hexagonal NbMo₃C₂N₂ [P6̄m2]; DFT (LDA); D(E) averaged from about 0.4 eV below to about 0.4 eV above E_F: 0.273 states/eV per atom
trigonal niobium tin platinum sulfide (NbSnPtS₆) [P3m1]; rVV10; D(E) averaged from about 0.4 eV below to about 0.4 eV above E_F: 0.255 states/eV per atom
orthorhombic pentaniobium trisilicide (Nb₅Si₃) [Fmmm], gallium dopant on a silicon site (9-fold site), 1 in 12; DFT-PBEsol; D(E) averaged from about 0.4 eV below to about 0.4 eV above E_F: 0.400 states/eV per atom
Mg4Pd3 [R-3], Li substituting for Pd, 1 in 12; DFT-PBEsol (remark: doubtful); D(E) averaged from about 0.4 eV below to about 0.4 eV above E_F: 0.381 states/eV per atom
hexagonal niobium copper phosphide (Nb₆CuP₂) [P6̄2m]; AM05; D(E) averaged from about 0.4 eV below to about 0.4 eV above E_F: 0.747 states/eV per atom
hexagonal W-Rh compound WRh₃ [P6₃/mmc], gallium dopant on a tungsten site, 25% Ga; DFT-HSE06; D(E) averaged from about 0.4 eV below to about 0.4 eV above E_F: 0.549 states/eV per atom
tetragonal hafnium aluminum carbide (HfAlC₂) [P4/mmm], neutral aluminum antisite on the hafnium site, 32-atom cell; optB88-vdW; D(E) averaged from about 0.4 eV below to about 0.4 eV above E_F: 0.522 states/eV per atom
tetragonal Pt-Sn-Bi compound Pt₉Sn₂Bi [P4/mmm]; HSEsol; D(E) averaged from about 0.4 eV below to about 0.4 eV above E_F: 0.307 states/eV per atom